Computed values

Task: estimate the r2SCAN meta-GGA result for TiLiO2 (I41/amd, tetragonal).
Answer: ρ_calc 4.18 g/cc, E_hull (compound itself excluded from the hull) -18 meV per atom and cohesive energy 5.86 eV per atom
When TiLiO2 (Fm-3m) is measured, the density is 3.8 g/cm³ (powder, cubic, disordered Li and Ti).

Q: What does GGA-PBE give for Co3Al2Si (P-3m1)?
A: The ρ_calc is 6.35 g/cc, the E_hull (compound itself excluded from the hull) is 21 meV per atom, the cohesive energy is 4.99 eV per atom and the electronic density of states at the Fermi level N(EF) is 0.38 per eV per atom.

Task: estimate the r2SCAN meta-GGA result for Ni2MnSc (Fm-3m, cubic).
Answer: ρ_calc 6.44 g/cc, E_hull (compound itself excluded from the hull) 37 meV per atom, cohesive energy 4.50 eV per atom and electronic density of states at the Fermi level N(EF) 0.82 per eV per atom

Q: What does r²SCAN+rVV10 give for TaCs3Te5 (P63/m, hexagonal)?
A: The ρ_calc is 5.65 g/cc, the E_hull (compound itself excluded from the hull) is 36 meV per atom, the cohesive energy is 3.47 eV per atom and the electronic density of states at the Fermi level N(EF) is 0.47 per eV per atom.

Q: What does r²SCAN+rVV10 give for orthorhombic caesium lead bromide?
A: The ρ_calc is 5.23 g/cc, the E_hull (compound itself excluded from the hull) is -3 meV per atom and the cohesive energy is 3.16 eV per atom.
Measurements on it find a density of 4.87 g/cm³ (orthorhombic, 300 K).

Q: What does r2SCAN meta-GGA give for PbZn2Pd3Mg2 (P63/mmc, hexagonal) (no spin)?
A: The ρ_calc is 8.19 g/cc, the cohesive energy is 3.08 eV per atom and the electronic density of states at the Fermi level N(EF) is 0.36 per eV per atom.

Task: estimate the r²SCAN+rVV10 result for Ag3Zn2Cl10 (R-3).
Answer: ρ_calc 3.11 g/cc, E_hull (compound itself excluded from the hull) 124 meV per atom and cohesive energy 2.52 eV per atom

Q: What does r²SCAN+rVV10 give for BaSrS4 (C2)?
A: The ρ_calc is 3.60 g/cc, the E_hull (compound itself excluded from the hull) is 47 meV per atom and the cohesive energy is 4.41 eV per atom.

Task: estimate the r2SCAN meta-GGA result for CsSrMn2Sb4 (P4mm).
Answer: ρ_calc 5.32 g/cc, E_hull (compound itself excluded from the hull) 17 meV per atom, cohesive energy 2.97 eV per atom and electronic density of states at the Fermi level N(EF) 0.27 per eV per atom

Q: What does r2SCAN meta-GGA give for ordered Hg0.75Cd0.25 (Fm-3m, cubic)?
A: The ρ_calc is 11.85 g/cc, the cohesive energy is 0.58 eV per atom and the electronic density of states at the Fermi level N(EF) is 0.259 per eV per atom.

Q: What does r2SCAN meta-GGA give for Mg2Y3N4Cl (R-3m, rhombohedral)?
A: The ρ_calc is 4.65 g/cc, the E_hull (compound itself excluded from the hull) is 19 meV per atom and the cohesive energy is 5.33 eV per atom.

Q: What does r2SCAN meta-GGA give for SrGeTeO6 (P312)?
A: The ρ_calc is 5.24 g/cc, the E_hull (compound itself excluded from the hull) is -58 meV per atom and the cohesive energy is 4.75 eV per atom.

Q: What does r2SCAN meta-GGA give for SrLu2ZnO5 (Cmcm)?
A: The ρ_calc is 8.02 g/cc, the E_hull (compound itself excluded from the hull) is 63 meV per atom and the cohesive energy is 6.03 eV per atom.

Task: estimate the r2SCAN meta-GGA result for Al8Cu3Re9 (I4/mmm, tetragonal).
Answer: ρ_calc 12.45 g/cc, E_hull (compound itself excluded from the hull) 67 meV per atom, cohesive energy 5.66 eV per atom and electronic density of states at the Fermi level N(EF) 0.40 per eV per atom

Q: What does r²SCAN+U give for Cr4Ge2O9 (R32, rhombohedral)?
A: The ρ_calc is 4.77 g/cc and the E_hull (compound itself excluded from the hull) is 27 meV per atom.

Q: What does GGA-PBE give for Cu6Sr2P5 (I4/mmm, tetragonal)?
A: The ρ_calc is 5.64 g/cc, the E_hull (compound itself excluded from the hull) is 2 meV per atom, the cohesive energy is 3.68 eV per atom and the electronic density of states at the Fermi level N(EF) is 0.21 per eV per atom.